At the PBE level, neutral V_{Nb} in 2H-LiNbS2 (space group P6_3/mmc, #194) (supercell size: 32 atoms, reference: pure elements) (remark: doubtful: it includes the strain energy of another functional's geometry) shows a formation enthalpy of 4.85 eV. According to r²SCAN, neutral V_{Zr} in trigonal Zr2TaC3 (space group P-3m1, #164) (supercell size: 24 atoms, reference: pure elements) has a formation enthalpy of 7.87 eV. At the PW91 level, neutral Ga_{i} in CuPt-ordered GaP0.5As0.5 (supercell size: 28 atoms, reference: pure elements) (remark: doubtful: it includes the strain energy of another functional's geometry) shows a formation enthalpy of 3.20 eV. According to PET-OMat-S (machine-learned potential), neutral Au_{Sn} in zeta′-Au5Sn (24-atom supercell, Sn-rich conditions) has a formation enthalpy of 0.48 eV. At the PBEsol level, neutral V_{O} (next to 1 Ir and 2 Ti) in orthorhombic TiIrO4 (space group Cmmm, #65) (supercell size: 24 atoms, reference: pure elements) shows a formation enthalpy of 3.73 eV. At the WC level, neutral Y_{Sc} in monoclinic ScGaYAlN4 (space group Pm, #6) (supercell size: 32 atoms, reference: pure elements) (remark: doubtful: it includes the strain energy of another functional's geometry) shows a formation enthalpy of 0.51 eV. According to PET-OMat-S (machine-learned potential), neutral V_{Mo} in hexagonal TaMoSe4 (space group P-6m2, #187) (referenced to the elemental phases, 24 atoms per supercell, biaxial ε_∥ = -0.75% in (0001)) (remark: doubtful: it includes the strain energy of another functional's geometry) has a formation enthalpy of 4.79 eV. At the PET-OMat-S (machine-learned potential) level, neutral V_{Sn} in trigonal zinc tin arsenide (ZnSnAs2) (space group P3m1, #156) (supercell size: 36 atoms, reference: pure elements) shows a formation enthalpy of 2.76 eV. According to PBE, a neutral O vacancy (next to 3 Ga) in In2GaAlO6 (space group P-6m2) (30-atom cell, from the pure elements) (remark: doubtful: it includes the strain energy of another functional's geometry) has a formation enthalpy of 3.89 eV. At the LDA level, neutral V_{Ta} in trigonal TaWS2Se2 (space group P3m1, #156) (supercell size: 24 atoms, reference: pure elements) (remark: doubtful: it includes the strain energy of another functional's geometry) shows a formation enthalpy of 4.61 eV. At the PBEsol level, neutral V_{N} (site 8 of 8) in monoclinic ordered Sn1.5Ge0.5SiN4 (space group Pm, #6) (supercell size: 28 atoms, reference: pure elements) shows a formation enthalpy of 1.00 eV. According to PET-OMAD-S (machine-learned potential), a neutral Zn-on-Hf antisite in C15 HfZn2 (space group Fd-3m) (24-atom cell, Zn-rich) has a formation enthalpy of -0.10 eV. According to LDA, neutral V_{S} (site 3 of 3) in orthorhombic ordered MoS1.5Se0.5 (space group Pmn2_1, #31) (supercell size: 24 atoms, reference: pure elements) has a formation enthalpy of 3.82 eV. At the TPSS level, neutral V_{Ge} (site 4 of 7) in trigonal ordered Ge0.875Si0.125 (space group P3m1, #156) (32-atom supercell, Si-rich conditions) (remark: doubtful: it includes the strain energy of another functional's geometry) shows a formation enthalpy of 2.23 eV. At the PBEsol level, neutral Si_{i} in orthorhombic Hf2IrPtSi2 (space group Pmc2_1, #26) (supercell size: 24 atoms, reference: pure elements) shows a formation enthalpy of 4.08 eV. According to PBE, neutral Mg_{Co} in cubic Mg2CoO4 (space group Fd-3m, #227) (supercell size: 28 atoms, reference: pure elements) (remark: doubtful) has a formation enthalpy of -1.48 eV. At the PBE level, neutral P_{i} in triclinic InGa3Al2P6 (space group P1, #1) (supercell size: 24 atoms, reference: pure elements) shows a formation enthalpy of 3.12 eV. According to PBE+D3(BJ), neutral In_{Te} in trigonal ordered In0.5Ga0.5Se0.75Te0.25 (space group P3m1, #156) (supercell size: 32 atoms, reference: pure elements) (remark: doubtful) has a formation enthalpy of 1.45 eV. According to PET-MAD-S 1.6 (machine-learned potential), neutral V_{W} in tetragonal WGeSi (space group I4mm, #107) (referenced to the elemental phases, 27 atoms per supercell, biaxial ε_∥ = -1% in (001)) has a formation enthalpy of 2.49 eV. At the r2SCAN+rVV10+SOC level, neutral V_{Se} in orthorhombic TaMo3S6Se2 (space group Imm2, #44) (supercell size: 24 atoms, reference: pure elements) (remark: doubtful: it includes the strain energy of another functional's geometry) shows a formation enthalpy of 2.90 eV. According to PET-MAD-S 1.6 (machine-learned potential), neutral As_{Ga} (site 1 of 2) in orthorhombic ordered Ga1.5Al0.5NAs (space group Cmm2, #35) (supercell size: 32 atoms, reference: pure elements) has a formation enthalpy of 1.83 eV. According to PBEsol, neutral V_{Zn} in hexagonal AuZn (space group P6_3/mmc, #194) (32-atom supercell, Au-rich conditions) has a formation enthalpy of 0.69 eV. According to PBE+D3, neutral S_{Se} in a sheet of ordered GaSe0.5S0.5 (supercell size: 32 atoms, reference: pure elements) (remark: doubtful: it includes the strain energy of another functional's geometry) has a formation enthalpy of -0.25 eV. According to PBE, neutral Zn_{Cd} in trigonal ordered Mg0.5Cd0.25Zn0.25Te (space group P3m1, #156) (supercell size: 32 atoms, reference: pure elements) has a formation enthalpy of 0.01 eV.